We ran DFT-PBEsol on Ti2Ag5 (I4/mmm) (+0.75% uniaxial strain along [100]) and found that its near-Fermi-level density of states (DOS, window half-width ≈ 0.2 eV) is 0.440 states/eV per atom, its total energy per atom referenced to zero strain is 0.230 meV atom⁻¹ and its axial stress under uniaxial loading (tensile positive) is 0.694 GPa.

When In4Fe (Im-3m) is calculated with MS-B86bl (remark: doubtful), the near-Fermi-level density of states (DOS, window half-width ≈ 0.2 eV) is 0.352 states/eV per atom.

We ran vdW-DF2 on LaCuAg3Si2 (Amm2) (-3% biaxial strain in the (001) plane) and found that its near-Fermi-level density of states (DOS, window half-width ≈ 0.2 eV) is 0.326 states/eV per atom.

When Hg2MgTe3 (P-3m1) is calculated with M06-SX, the near-Fermi-level density of states (DOS, window half-width ≈ 0.2 eV) is 0.348 states/eV per atom.